DFT (r2SCAN) gives AgAu₄Nb [P4/mmm, No. 123] an atomic volume of 17.5 Å³/atom.

hybrid DFT (HSE06) gives CuScGe [P31m, No. 157] an electronic density of states near the Fermi level (within about 0.4 eV) of 0.121 states/eV per atom.

hybrid DFT (HSE06) gives a neutral C interstitial in ZrGe [Cmcm] (24-atom cell) an electronic density of states near the Fermi level (within about 0.4 eV) of 0.314 states/eV per atom.

hybrid DFT (HSE06) gives ordered InP₀.₂₅As₀.₅Sb₀.₂₅ [P4̄2m, No. 111] a calculated max. energy gap near E_F of 0.280 eV and a calculated energy gap between occupied and unoccupied states of 0.280 eV.

DFT (r2SCAN) predicts that a Ca_Co center in Heusler Co₂MnSi (1 out of 16) has an electronic density of states near the Fermi level (within about 0.4 eV) of 0.346 states/eV per atom, a spin polarization near E_F of 52.92 %, a total spin magnetic moment of the cell of 39.06 Bohr magnetons and a highest spin moment of any atom of 3.291 Bohr magnetons.

BEEF-vdW predicts that a neutral Al vacancy in YbAl2 [Fd-3m] (24-atom cell, Yb-rich) has a defect formation enthalpy ΔH_f of 1.00 eV.

AM05 predicts that a Mg₂C₃(001) slab [Pnnm, No. 58] (slab thickness = 9.3 Å) has a calculated band gap E_g of 1.12 eV.

DFT (r2SCAN) gives a V_Po× center in Ba₂PoMnO₆ [Fm3̄m, No. 225] (40-atom host supercell) (remark: not the ground state) an average outward breathing displacement of the defect's nearest neighbours of 0.157 Å and a displacement d_max of the most displaced host atom of 0.157 Å.

hybrid DFT (HSE06) gives a (001)-oriented film of Ga₃Pd₂Mg₂ (around 12 Å in thickness, indices relative to the ordered structure's axes, outermost Ga exchanged for Zn) a calculated band gap E_g of 0.00 eV.

optPBE-vdW predicts that a neutral Sn interstitial in Sn3Ge4 [P-1] (28-atom cell, Ge-rich) (remark: doubtful: it includes the strain energy of another functional's geometry) has a defect formation enthalpy ΔH_f of 2.64 eV.

hybrid DFT (HSE06) predicts that a V_Ta× center (site 1 of 3) in Ta₃HfN₆ [P2₁/m, No. 11] (40-atom host supercell) has an electronic density of states near the Fermi level (within about 0.4 eV) of 0.141 states/eV per atom.

DFT (PBEsol) predicts that a Zn₂Ag₃Mg₃(100) slab [Immm, No. 71] (slab thickness = 5.0 Å) has an electronic density of states near the Fermi level (within about 0.2 eV) of 0.453 states/eV per atom.